First-principles data

Q: What does r2SCAN+U give for Ba2Ti5O9 in Pmm2?
A: The density is 5.49 g/cm³.

Task: estimate the r2SCAN meta-GGA result for SrRu4Sb12 in Im-3.
Answer: density 7.92 g/cm³, energy above competing phases -17 meV/atom, cohesive energy 3.75 eV/atom and states at Fermi level 0.43 per eV per atom

Task: estimate the r2SCAN meta-GGA result for SrInGe in P63/mmc.
Answer: density 5.40 g/cm³, energy above competing phases 15 meV/atom, cohesive energy 3.27 eV/atom and states at Fermi level 0.26 per eV per atom

Q: What does r2SCAN+rVV10 give for Sr3CaMg2As4 in Cm?
A: The density is 3.94 g/cm³, the energy above competing phases is 5 meV/atom and the cohesive energy is 3.68 eV/atom.

Task: estimate the r2SCAN+rVV10 result for GdO(OH) (gadolinium oxyhydroxide) in P6_3mc, no. 186.
Answer: density 7.17 g/cm³, energy above competing phases 160 meV/atom and cohesive energy 5.75 eV/atom

Q: What does r2SCAN meta-GGA give for Ba2LaPaO6 (barium lanthanum protactinium oxide) in P2_1/c, no. 14?
A: The density is 6.89 g/cm³, the energy above competing phases is -36 meV/atom and the cohesive energy is 6.72 eV/atom.

Task: estimate the GGA-PBE result for intermetallic TiMo8Pt in P2/m, no. 10 (NM calculation).
Answer: density 10.62 g/cm³, cohesive energy 6.26 eV/atom and states at Fermi level 0.70 per eV per atom

Task: estimate the r2SCAN meta-GGA result for CaBe2Si2 (calcium beryllium silicide) in I4/mmm, no. 139.
Answer: density 2.52 g/cm³, cohesive energy 4.06 eV/atom and states at Fermi level 0.19 per eV per atom

Q: What does r2SCAN meta-GGA give for intermetallic CaAuBi in R3m, no. 160?
A: The density is 9.24 g/cm³, the energy above competing phases is 39 meV/atom, the cohesive energy is 3.37 eV/atom and the states at Fermi level is 0.06 per eV per atom.

Q: What does r2SCAN+rVV10 give for CsLiWS4 in I-4?
A: The density is 3.83 g/cm³, the energy above competing phases is 32 meV/atom and the cohesive energy is 4.40 eV/atom.

Task: estimate the r2SCAN+U+rVV10 result for RbCrCl3 (rubidium chromium chloride) in C2/c, no. 15.
Answer: density 3.12 g/cm³ and energy above competing phases -10 meV/atom

Q: What does r2SCAN+D4 give for C6H4NBr2Cl in Pnma, no. 62?
A: The density is 2.35 g/cm³ and the energy above competing phases is 286 meV/atom.

Task: estimate the rev-vdW-DF2 result for Ti2SI2 in P-3m1 (no spin).
Answer: density 5.39 g/cm³ and states at Fermi level 0.44 per eV per atom

Task: estimate the r2SCAN meta-GGA result for Mg2Ru5Sb3 (magnesium ruthenium antimonide) in R-3m, no. 166.
Answer: density 9.78 g/cm³, energy above competing phases 53 meV/atom, cohesive energy 4.46 eV/atom and states at Fermi level 0.22 per eV per atom

Task: estimate the r2SCAN+U result for Ba2Co2O5 (barium cobalt oxide) in Amm2, no. 38.
Answer: density 5.93 g/cm³

Task: estimate the r2SCAN meta-GGA result for intermetallic YNiBi2 in P4/nmm, no. 129.
Answer: density 9.76 g/cm³, energy above competing phases 63 meV/atom, cohesive energy 3.84 eV/atom and states at Fermi level 0.54 per eV per atom

Task: estimate the GGA-PBE result for CsSnCl3 (cesium tin chloride) in P2_1/c, no. 14.
Answer: density 3.07 g/cm³, energy above competing phases -22 meV/atom and cohesive energy 3.13 eV/atom
As measured, CsSnCl3 (P21/c) has a density of 3.45 g/cm³ (monoclinic, single crystal, directly measured density).

Q: What does r2SCAN+rVV10 give for CuMnO2 (copper manganese oxide) in C2/m, no. 12?
A: The density is 5.53 g/cm³, the energy above competing phases is 7 meV/atom and the cohesive energy is 4.87 eV/atom.
Experiment gives it a density of 5.46 g/cm³ (crednerite, calculated from X-ray cell).

Task: estimate the r2SCAN+rVV10 result for SiF (silicon monofluoride) in P-3m1, no. 164.
Answer: density 2.16 g/cm³, energy above competing phases 332 meV/atom and cohesive energy 4.64 eV/atom

Q: What does r2SCAN+U give for NiRhF6 in R-3?
A: The density is 4.82 g/cm³ and the energy above competing phases is -46 meV/atom.

Task: estimate the r2SCAN+rVV10 result for CuScS2 (copper scandium sulfide) in R-3m, no. 166.
Answer: density 4.27 g/cm³, energy above competing phases 138 meV/atom and cohesive energy 4.99 eV/atom

Task: estimate the r2SCAN meta-GGA result for KNaV2O6 in C2/c.
Answer: density 2.91 g/cm³ and cohesive energy 5.37 eV/atom

Q: What does r2SCAN meta-GGA give for RhF4 (rhodium tetrafluoride) in Fdd2, no. 43?
A: The density is 4.73 g/cm³, the energy above competing phases is -2 meV/atom and the cohesive energy is 3.44 eV/atom.

Task: estimate the r2SCAN+rVV10 result for K2CuO2 (potassium copper oxide) in Cmmm, no. 65.
Answer: density 3.79 g/cm³, energy above competing phases 71 meV/atom and cohesive energy 3.50 eV/atom

Task: estimate the r2SCAN meta-GGA result for intermetallic Hg2CdIn in C222, no. 21.
Answer: density 10.35 g/cm³, energy above competing phases 22 meV/atom, cohesive energy 1.09 eV/atom and states at Fermi level 0.326 per eV per atom

Task: estimate the GGA-PBE result for Heusler MnRu2Si.
Answer: density 9.18 g/cm³, energy above competing phases -107 meV/atom, cohesive energy 5.94 eV/atom and states at Fermi level 0.60 per eV per atom

Task: estimate the GGA-PBE result for scheelite-type BaMoO4 in I41/a.
Answer: density 4.77 g/cm³, energy above competing phases -149 meV/atom and cohesive energy 6.03 eV/atom
As measured, it has a density of 5.01 g/cm³ (tetragonal, 298 K).

Q: What does r2SCAN meta-GGA give for KCuVS3 in Cmcm?
A: The density is 3.49 g/cm³, the energy above competing phases is 99 meV/atom, the cohesive energy is 4.06 eV/atom and the states at Fermi level is 0.37 per eV per atom.

Q: What does r2SCAN+rVV10 give for NaAlS2 (sodium aluminum sulfide) in I-42d, no. 122?
A: The density is 2.15 g/cm³, the energy above competing phases is -45 meV/atom and the cohesive energy is 4.17 eV/atom.

Q: What does r2SCAN+rVV10 give for rhombohedral germanium selenide?
A: The density is 5.49 g/cm³ and the cohesive energy is 3.57 eV/atom.
As measured, GeSe (Pnma) has a cohesive energy of 642 kJ/mol (heats of formation). As measured, GeSe (orthorhombic, Pnma) has a density of 5.56 g/cm³.

Q: What does r2SCAN+D3 give for PNH3Br3 in Cm, no. 8?
A: The density is 3.03 g/cm³.

Q: What does r2SCAN meta-GGA give for CsRb4AuSn4 in I-4?
A: The density is 4.23 g/cm³, the energy above competing phases is 28 meV/atom and the cohesive energy is 2.34 eV/atom.